First-principles data

Al on Ga's site next to interstitial O in β-Ga2O3 (C2/m) (charge +1, spin 1/2, on the Ga site with 6 O at a mean 2.00 Å, about C1 symmetry) was studied in DFT-HSE06, where its total spin-up minus spin-down population of the Al atoms equals 0.00 electrons, its total spin-up minus spin-down population of the Ga atoms equals -0.01 electrons and its total spin-up minus spin-down population of the O atoms equals 1.01 electrons. the gas-phase dissociative ionization e⁻ + Te(iPr)2 → Te(iPr) + iPr⁺ + 2 e⁻ was studied in PBE0-D3(BJ)//ωB97X-D3(BJ) (remark: not checked against measurements; a structure keeps a stray imaginary mode), where its thermochemical threshold Eth(0 K) equals 9.36 eV. Within rev-vdW-DF2, MoO(CH3)Cl2/Mo(110) (remark: a bond is so stretched that an adsorbate may be little more than its pieces; some starts fell apart, so it may be short-lived) is found to have a net QTAIM charge on the adsorbate of -1.58 e, an adsorption-induced work function change at a coverage of one adsorbate per 1.12 nm² of -0.27 eV and a maximum harmonic vibrational wavenumber of the adsorbate of 2996 cm-1. Hf on Al's site in zinc-blende AlAs (F-43m) (charge +1, no free-carrier scattering, 1e20 defects/cm³) was studied in PBEsol (partly with r2SCAN force constants) + T-matrix and Boltzmann transport (remark: the same calculation in r2SCAN missed its lab check on dopants that give free carriers; the defect's scattering is probably a little low), where its average inverse relaxation time for phonon-defect scattering at 0.5 THz (force-constant change ΔK only) equals 0.053 ns⁻¹, its average inverse relaxation time for phonon-defect scattering at 1 THz (force-constant change ΔK only) equals 1.1 ns⁻¹, its average inverse relaxation time for phonon-defect scattering at 1.5 THz (force-constant change ΔK only) equals 8.0 ns⁻¹, its average inverse relaxation time for phonon-defect scattering at 2 THz (force-constant change ΔK only) equals 51 ns⁻¹, its average inverse relaxation time for phonon-defect scattering at 3 THz (force-constant change ΔK only) equals 50 ns⁻¹ and its average inverse relaxation time for phonon-defect scattering at 4 THz (force-constant change ΔK only) equals 39 ns⁻¹.